{"formula": "reaction Ni(acac)2* → Ni(CH3C(O)CHC(CH2)O)(acac)* + H* on Ni/Si-terminated NiSi(111) precovered with 1.3 acac per nm²", "case": "1.54 nm² cell, acac: acetylacetonate", "xc": "r2SCAN+rVV10//rev-vdW-DF2", "remark": "the same calculation in rev-vdW-DF2 missed its lab check on clean surfaces' barriers; it binds differently on the clean surface", "energy of the transition state less that on the clean surface, both relative to the gas [eV]": 1.62}
{"formula": "cubic gallium monoarsenide", "case": "gallium-vacancy-assisted migration of gallium-site scandium, path: the lowest for long-range travel, charge -3", "xc": "r²SCAN", "remark": "a rival form or path lies close; this method missed its lab check", "migration barrier at a hydrostatic volume change of -1.5% [eV]": 2.029, "migration barrier at a hydrostatic volume change of +1.5% [eV]": 2.035, "migration barrier at -2% biaxial strain in the (001) plane in the most favourable orientation [eV]": 1.906, "migration barrier at +2% biaxial strain in the (001) plane in the most favourable orientation [eV]": 1.929, "migration barrier at -1% strain under uniaxial stress along [110] in the most favourable orientation [eV]": 1.980, "migration barrier at +1% strain under uniaxial stress along [110] in the most favourable orientation [eV]": 2.006}
{"formula": "amorphous carbon-doped silicon oxide (SiCOH) with a methyl/Si molar ratio of one third (represented by Si30C10O55H30)", "case": "reaction Si-CH3 + H2S → Si-SH + CH4 of one molecule with one Si-CH3 bond, TS structure, single representative site, starting from Si-C length 1.83 Å, attacked Si coordination 3 O + 1 C, leaving C coordination 3 H + 1 Si, angles at C of 110, 111 and 112 deg to the bond", "xc": "r2SCAN+rVV10", "remark": "the glass is a bond-switching model", "imaginary wavenumber with the rest of the glass held still [cm-1]": 662, "distance from the attacked Si to the leaving C [Å]": 2.16, "distance from the attacked Si to the molecule's S [Å]": 2.60, "distance from the molecule's S to the transferred H [Å]": 1.81, "distance from the leaving C to the transferred H [Å]": 1.27}
{"formula": "the reaction Cu(CF3C(O)CC(CF3)O)(cod)* → Cu(cod)* + CF3C(O)CC(CF3)O* on Cu(111)", "case": "cod: 1,5-cyclooctadiene", "xc": "rev-vdW-DF2", "remark": "this method puts whole depositions too far uphill", "reaction energy (each species adsorbed separately) [eV]": -0.05}
{"formula": "AlN(10-10) with all Al on-top sites singly occupied by NH2 and all N on-top sites by H", "case": "band of the torsion of NH2 bonded to Al (mixed with the wag of NH2 bonded to Al; one mode per cell) at the reacting site after the step N-H* + N-Hf(NH2)3* → (N)2Hf(NH2)2* + NH3 (earlier: HfCl4 binds at N-H and loses Cl as HCl, then NH3 replaces the grafted group's Cl with NH2, releasing HCl (three times)), cell covering 0.9 square nanometres", "xc": "GGA-PBEsol", "remark": "not checked against measurements; the product may have lower forms; less sure, as it couples to atoms that were held; rough, from few k-points", "infrared intensity (per cell, summed over both in-plane directions) [km/mol]": 24}
{"formula": "the aqueous reaction H3PO4 + Se(GeH3)(GeH2OH) → P(O)(OH)2(OGeH2OH) + SeH(GeH3)", "case": "undissociated molecules at 1 mol/L in pure water, no explicit solvent", "xc": "ωB97M-V/C-PCM//B3LYP-D4", "remark": "checked against only a few measurements", "Gibbs energy of reaction at 25 °C [kJ/mol]": 12.7}
{"formula": "SiO2(101)-supported Ir_4 (α-cristobalite phase, 2.4 –OSiMe3 and 2.4 –OH per nm² of surface)", "case": "energetically best mounded or standing shape", "xc": "r2SCAN+rVV10", "remark": "may include a change of the surface itself; an atom lies within the surface", "net Bader charge on the cluster [e]": 0.05, "net Hirshfeld spin moment on the cluster [μB]": 0.0}
{"formula": "β-Si3N4(0001) with 6.0 NH2/nm² and 6.0 NH/nm²", "case": "band of the antisymmetric Si-N stretch of NH2 bonded to two Si (one mode per cell) at the reacting site after the step N-H* + MoF6 → N-MoF5* + HF, cell covering 1.5 square nanometres", "xc": "rev-vdW-DF2", "remark": "not checked against measurements; other bonds also changed, which the equation doesn't show; the product may have lower forms; less sure, as it couples to atoms that were held", "infrared intensity (per cell, field normal to the surface) [km/mol]": 2.5}
{"formula": "Cu diffusion along the Σ19 (331)[1-10] symmetric tilt grain boundary in fcc Al", "xc": "r²SCAN", "remark": "this method missed its lab check", "migration barrier of the pair of substitutional Cu and a vacancy on Al sites (along [1-10]) [eV]": 0.58, "migration barrier of the pair of substitutional Cu and a vacancy on Al sites (along [11-6]) [eV]": 0.97, "migration barrier of the Cu interstitial or interstitialcy (along [1-10]) [eV]": 0.19, "migration barrier of the Cu interstitial or interstitialcy (along [11-6]) [eV]": 1.32}
{"formula": "4H-carborundum", "case": "arsenic–carbon defect pair (As_Si–C_i), 4H polytype, charge state 0, point group Cs", "xc": "PBEsol at r2SCAN's lattice", "bond length C-C (at the defect) [Å]": 1.401}
{"formula": "vapor-phase conversion of NbI5 to Nb(N(CH3)2)I4 by protonolysis with HN(CH3)2 (byproduct HI)", "xc": "PW6B95-D3(BJ) on a saddle from the learned potential OrbMol-v2", "remark": "not checked against measurements; DFT didn't confirm this saddle", "transition-state electronic energy relative to the separated reactants (singlet path, step 1 of 2) [kJ/mol]": 4.2}
{"formula": "beta-gallium sesquioxide", "sg": "C2/m, #12", "case": "iron–silicon defect pair (Fe_Ga–Si_Ga), charge +1, spin 5/2, on the Ga site with 4 O at a mean 1.84 Å and the Ga site with 6 O at a mean 2.00 Å, about Cs symmetry, nucleus: O with 3 Ga at 1.87 to 2.09 Å and 1 Fe at 2.12 Å, 2.12 Å from the atom with the most spin, mean of 2 alike", "xc": "r2SCAN on HSE06 geometries", "quadrupole coupling eQVzz/h of ¹⁷O [MHz]": -2.45, "net spin on the atom (in its Voronoi cell) [electrons]": 0.080}
{"formula": "the reaction CH3OH* → CH3* + OH* on Ir(111) precovered with 3.1 acac per nm²", "case": "1.61 nm² cell, acac: acetylacetonate", "xc": "harmonic transition-state theory on r2SCAN+rVV10//rev-vdW-DF2", "remark": "the same calculation in rev-vdW-DF2 missed its lab check on clean surfaces' barriers; the layer has a lower arrangement that the search missed; the search may have missed a lower arrangement of the layer; only an estimate, as no saddle converged", "log10 of the forward rate constant in s⁻¹ (200 °C)": -2.0, "log10 of the forward rate constant in s⁻¹ (300 °C)": 0.2, "log10 of the forward rate constant in s⁻¹ (400 °C)": 1.8, "log10 of the reaction probability per collision from the gas (300 °C, if the layer doesn't block it)": -11.3}
{"formula": "bixbyite diindium trioxide", "case": "magnesium–tin defect pair (Mg_In–Sn_In), charge +1, spin 1/2, on the In site with 6 O at a mean 2.18 Å and the In site with 6 O at a mean 2.19 Å, about C1 symmetry, nucleus: Mg with 6 O at 2.09 to 2.24 Å, part of the defect, 2.09 Å from the atom with the most spin", "xc": "DD-PBE0 on HSE06 geometries", "quadrupole coupling eQVzz/h of ²⁵Mg [MHz]": 5.28, "net spin on the atom (in its Voronoi cell) [electrons]": -0.008}
{"formula": "the reaction HCOOH* → HCOO* + H* on Ru(0001) precovered with 5.9 Cl per nm²", "case": "1.02 nm² cell", "xc": "RPBE//rev-vdW-DF2", "activation barrier from the adsorbed reactant [eV]": 0.52, "reverse activation barrier from the separately adsorbed products [eV]": 0.93, "energy of the transition state less that on the clean surface, both relative to the gas [eV]": 0.27}
{"formula": "MgZnO2 (Pmc21) with 6.25% of the Zn sites occupied by Hf (1.3×10²¹ cm⁻³)", "case": "non-SOC calculation, ordered alloy host at its undoped r2SCAN lattice constants, periodic neutral impurity array", "xc": "TASK on r2SCAN geometries", "remark": "not checked against measurements", "computed mean energy of the impurity band in the gap (above the valence band edge) [eV]": 3.28, "computed bottom of the impurity band in the gap (above the valence band edge) [eV]": 3.01, "computed top of the impurity band in the gap (above the valence band edge) [eV]": 3.35, "filling of the impurity band in the gap [%]": 100, "share on Hf of the impurity band in the gap [%]": 3, "share on Hf's neighbors of the impurity band in the gap [%]": 1}